Simulation summary

1. gas-phase reaction Nb(vinyl)Cl4 → NbCl4 + vinyl: PBE0-D3(BJ) (remark: not checked against measurements) bond dissociation enthalpy (BDE) at 298 K 192.1 kJ/mol, entropy of reaction at 298 K and 1 bar 172 J/(mol K)
2. oxygen vacancy near the a-HfO2/a-In3GaZn2O8 interface, 2.9 Å into the amorphous In3GaZn2O8 from interface 1, total charge 0, reaction: the O vacancy + H2 → 2 H on its cations: HISS + transition-state theory with a kT/h prefactor (remark: one path at one site in one model; the reactants have a lower arrangement; not checked against measurements) base-10 logarithm of the zero-point-corrected forward rate in s⁻¹ at 125 °C -0.3, base-10 logarithm of the zero-point-corrected forward rate in s⁻¹ at 400 °C 5.3
3. single N-for-O substitution in an amorphous InGaZnO4 model obtained by cooling at 270 K ps⁻¹, O site originally coordinated by three Zn at 1.89, 1.95 and 2.10 Å and one In at 2.17 Å: DD-PBE0 (remark: a learned potential made the glass; not checked against measurements, and a related check on crystals missed; a single hole may be bound too weakly; one site in one model) (0/1+) donor level below the conduction band 1.20 eV, (1-/0) acceptor level below the conduction band 1.63 eV, (0/1+) donor level above the valence band 2.20 eV, (1-/0) acceptor level above the valence band 1.77 eV
4. BN in F-43m, shifted antiphase boundary on (110), after sliding sideways from the ideal structure: LDA on r²SCAN geometries (remark: not checked against measurements) planar fault energy 3130 mJ/m²
5. cubic tungsten mononitride in Pm-3m, H_i defect, at 1 bar H2, assuming no compound formation: PBEsol on rescaled r²SCAN geometries (remark: not checked against measurements) common logarithm of the equilibrium H-to-host atom ratio in solid solution at 400 °C -2.7, common logarithm of the equilibrium H-to-host atom ratio in solid solution at 800 °C -3.1
6. a free-standing (001) film of 6 cation layers cut from tetragonal (P42/nmc) HfO2, indexed on a 3.6 × 3.6 × 5.2 Å cell, bare: r²SCAN+rVV10 (remark: not checked against measurements) interlayer spacing between cation layers 1 and 2 (numbered from the surface, averaged over both faces) 2.634 Å, interlayer spacing between cation layers 2 and 3 (numbered from the surface, averaged over both faces) 2.600 Å, interlayer spacing between cation layers 3 and 4 (numbered from the surface, averaged over both faces) 2.594 Å
7. amorphous MoO3 surface bearing 4.1 OH groups per square nanometer, a model of the native oxide on Mo metal, acetylacetone (enol) adsorbed, simulation cell cross-section 1.46 nm²: optB88-vdW//r²SCAN+rVV10 (remark: not checked against measurements; a structure isn't fully relaxed; one patch of a glass that a learned potential made) non-dissociative adsorption energy (negative if bound) -1.15 eV
8. the gas-phase ion-pair formation e⁻ + GeH2I → GeH2⁺ (as loosely held pieces) + I⁻ + e⁻: ωB97M-V//ωB97X-D3(BJ) (remark: not checked against measurements) E_th (thermochemical, 0 K) 7.51 eV
9. dangling bond of Ge3≡Ge• type near the Ge(001)/Al2O3 interface, 0.6 Å into the Ge from interface 2, the lower (001) face of Ge against Al2O3, total charge +1, reaction: Ge-H + H on an anion → bare Ge + H2: HISS (remark: one path at one site in one model; the path dips below its start; the reactants have a lower arrangement; not checked against measurements) IS energy vs. isolated DB⁰ + H2(g) + h⁺ at the Ge VBM -2.14 eV
10. amorphous Si3N4 bearing 4.3 NH2 groups and 4.3 NH groups per square nanometer, Cl atom (bonded to Si; accepting an H bond from N; one of 2 alike) of intact adsorbed SiCl4, surface coverage 0.86 nm⁻²: r²SCAN ΔSCF on r²SCAN+rVV10 geometries (remark: its lab check passed, but had no case like this; one small patch, and a learned potential made the glass; the surface is metastable, as it has a lower form; a bond of the surface opens) Cl 2p3/2 XPS binding energy referred to the vacuum level of the surface before adsorption and calibrated to a single measured peak 203.30 eV
11. bare RuAl(110), surface Al atom (bonded to 6 Ru and 3 Al, and to 2 C and Ru of the adsorbate; 0.1 Å below the adsorbate-free surface's top heavy atom) beside intact adsorbed tricarbonyl(2,3-dimethylbutadiene)ruthenium, coverage 1.00 per nm²: r²SCAN+rVV10 (remark: at best metastable, as a reacted form is lower) aluminum–ruthenium bond distance to the adsorbate 2.64 Å
12. In-Ga-Zn oxide (amorphous, 10:1:1 metal atomic ratio), O atom (bonded to 4 In; 2.82 Å from the defect) at interstitial H (charge +1; as a hydroxyl; nearest metals In at 2.5 Å, In at 2.6 Å, In at 2.8 Å, In at 2.9 Å and In at 2.9 Å): HSE06 on r²SCAN geometries (remark: such values missed their lab check; a learned potential made the glass; the structure isn't a minimum in HSE06; includes a lasting rearrangement of the glass) C_Q(¹⁷O) -2.82 MHz
13. oxidation of the Ge–Si bond in the SiGe cluster model GeHF2-SiH3 by H2O2 in aqueous solution, extra explicit H2O: 3, etchant: 1 mol/L, reaction type: multistep oxidation: ωB97M-V/C-PCM//B3LYP-D4 (remark: this method missed its lab check; in ωB97M-V/SMD it lies below a neighboring minimum, so is no barrier from that side) relative Gibbs energy of TS1 (Si-O bond forming and H transfer, 25 °C, separated reactants taken as zero) 42.5 kJ/mol, ΔG(separated reactants → TS2) for Ge–Si bond cleavage with transfer of hydrogen at 25 °C 46.9 kJ/mol
14. Al(CH3O3S)(H2O)5²⁺ (aq), octahedral, singlet, ligand bound by 1 sulfuryl O; ligand, in any protonation state: methanesulfonate: B3LYP-D4/C-PCM with no outer waters maximum harmonic frequency ω_max 3803 cm-1
15. amorphous SiO2 surface with OH at an areal density of 4.1 nm⁻², C atom (in a molecule with no bond to the surface; bonded to 3 H and O) of intact adsorbed SiMe3(OMe), surface coverage 0.69 nm⁻²: r²SCAN on r²SCAN+rVV10 geometries (remark: one small patch, and a learned potential made the glass; the surface is metastable, as it has a lower form) ground-state q_Bader(C) 0.55 e, C Bader charge (core-hole state, incl. hole charge) -0.58 e, Bader electron gain ΔN of the adsorbate in response to core ionization (overestimates the transferred charge) 0.07
16. gas-phase reaction Nb(CH3)3Cl2 → Nb(CH3)3Cl + Cl: RPBE//PBE0-D3(BJ) (remark: not checked against measurements) enthalpy of reaction at 298 K 349.7 kJ/mol
17. cubic tungsten in Im-3m, Y_W defect: PBEsol + defect scattering theory (remark: spin-orbit coupling would change it) dρ_0/dc (c → 0) 3.82 μΩ cm per at.%
18. Ti3SiC2 in P63/mmc: RPBE unit-cell parameter a 3.0913 Å, unit-cell parameter c 17.8422 Å [experiment: a = 3.06, c = 17.69 Å]
19. interstitial V in amorphous Ta4N5, inserted into the largest voids, then relaxed, average over sites: r2SCAN (remark: a learned potential made the glass) atoms-in-molecules (AIM) charge on V at the saddle of the easiest diffusion jump 1.20 e, volume assigned to vanadium by Bader partitioning at the transition state of the lowest-activation-energy hop 11.0 Å³, magnetic moment of V at the saddle point of the jump with the lowest migration barrier 1.30 μ_B, closest-atom distance from V at the transition state of the lowest-barrier diffusion hop 1.95 Å
20. wurtzite-type GaN containing 2.08 at.% substitutional arsenic on an anion basis, fully relaxed Ga48N47As supercell: r²SCAN+rVV10 mass density ρ 6.145 g/cc, effective polar phonon wavenumber perpendicular to c 549 cm-1, effective IR-active phonon frequency for E ∥ c 526 cm-1
21. breaking of the silicon–silicon bond in SiH(GeH3)2-SiH3 (a molecular model of SiGe) by the HF2⁻ ion in water, with 3 extra explicit water molecules and 1 M etchant, via an associative route: PBE0-D3(BJ)/SMD//B3LYP-D4 (remark: this method missed its lab check; the change with temperature is unreliable) log10 of the Eyring rate constant per bond (s⁻¹) at 80 °C and 1 M etchant -7.3
22. FSG dielectric (SiOF) with [F] = 7 at.% (Si36F8O68), reaction Si-F + HF → Si-F + HF of one molecule with one Si-F bond, single representative bond, r = 1.58 Å, attacked Si: r(Si-F) = 1.58 Å, r(Si-O) = 1.60/1.61/1.61 Å, leaving F: bound to 1 Si: r²SCAN on r²SCAN+rVV10 geometries (remark: barely checked against measurements; the glass is a bond-switching model; probably about 0.2 eV too low, to judge by coupled cluster on molecules) transition-state energy relative to the gas-phase molecule and pristine glass 1.26 eV, E_act with respect to the molecule's most favorable state next to the bond 1.55 eV
23. orthorhombic HfIrGe in Pnma, r2SCAN-relaxed structure, b < a < c: r²SCAN + spin-orbit coupling + Boltzmann transport with a constant mean free path (remark: the same calculation in r2SCAN missed its lab check; the mean Hall coefficient's sign depends on the scattering that is assumed) ordinary low-field Hall coefficient R_H for B ∥ a at 295 K (negative for electrons) -1.75 ×10⁻¹⁰ m³/C, ordinary Hall effect (OHE) coefficient in a weak b-axis magnetic field at 295 K (negative for electrons) 0.749 ×10⁻¹⁰ m³/C, 295 K low-field ordinary Hall coefficient (B along c, electrons negative, holes positive) -1.71 ×10⁻¹⁰ m³/C, direction-averaged ordinary low-field Hall coefficient R_H at 295 K (negative for electrons) -0.905 ×10⁻¹⁰ m³/C
24. bare Si(100), with buckled dimers (p(2×2)), surface Si atom (bonded to 3 Si, and to F of the adsorbate; 0.4 Å below the adsorbate-free surface's top heavy atom) beside intact adsorbed TaF5, coverage 0.85 per nm²: r²SCAN+rVV10 (remark: partly dissociated, with a bond stretched by over 18%) minimum Si–Si bond length 2.35 Å, maximum Si–Si bond length 2.37 Å, silicon–fluorine bond distance to the adsorbate 1.71 Å